Crystal  Space group  Case  Method  Remark  Result
VS (vanadium monosulfide)  P63/mmc  -  Boltzmann equation in the hybrid HSE06  without scattering by spins  ratio of the best direction's lattice thermal conductivity to the worst's at 300 K by the Boltzmann equation in HSE06 1.13; lattice thermal conductivity in its worst direction at 300 K by the Boltzmann equation in HSE06 24.02 W/(m K); mean lattice thermal conductivity at 300 K by the Boltzmann equation in HSE06 25.07 W/(m K)
As2BeHf  P3m1  -  r2SCAN+rVV10  -  computed band gap 0.00 eV
Bi2CuFeO6  R3  -  HSE06  without scattering by spins, k-mesh untested  lattice thermal conductivity along a at 300 K by the Boltzmann equation in HSE06 3.55 W/(m K); lattice thermal conductivity along b at 300 K by the Boltzmann equation in HSE06 3.55 W/(m K); lattice thermal conductivity along c at 300 K by the Boltzmann equation in HSE06 2.55 W/(m K); mean lattice thermal conductivity with one isotope of each element at 300 K by the Boltzmann equation in HSE06 3.22 W/(m K); lattice thermal conductivity in its best direction at 300 K by the Boltzmann equation in HSE06 3.55 W/(m K)
Ta5W2Mo2B2  Cmmm  spin-orbit: if heavy  the Boltzmann equation for a metal (on r2SCAN's electron-phonon coupling, with PBEsol's spin-orbit correction)  -  phonon-limited resistivity at 300 K in r2SCAN, with any correction for spin-orbit coupling 8.98 μΩ cm; phonon-limited resistivity at 300 K along the best direction 6.54 μΩ cm; ratio of the highest to the lowest resistivity by direction 4.44; mean free path of electrons at 300 K in r2SCAN, with any correction for spin-orbit coupling 16.8 nm; Drude lifetime of the electrons at 300 K in r2SCAN, with any correction for spin-orbit coupling 21.7 fs; resistivity at 300 K of a square wire 8 nm wide in r2SCAN, with any correction for spin-orbit coupling 17.6 μΩ cm
CoKMn2O6  P-31m  temperature: 300  HSE06  without scattering by spins  lattice thermal conductivity in its best direction at 300 K by the Boltzmann equation in HSE06 37.83 W/(m K); mean lattice thermal conductivity with one isotope of each element at 300 K by the Boltzmann equation in HSE06 25.97 W/(m K); lattice thermal conductivity along a at 300 K by the Boltzmann equation in HSE06 37.83 W/(m K); lattice thermal conductivity along b at 300 K by the Boltzmann equation in HSE06 37.83 W/(m K); lattice thermal conductivity along c at 300 K by the Boltzmann equation in HSE06 1.99 W/(m K)
MgPb4Se5  I4/m  -  r2SCAN+rVV10  -  formation energy -0.79 eV per atom
F6FeMg2  P42/mnm  -  r2SCAN+U  -  formation energy -3.41 eV per atom
MgMn4S5  R-3m  -  r²SCAN  -  volume 17.4 Å³ per atom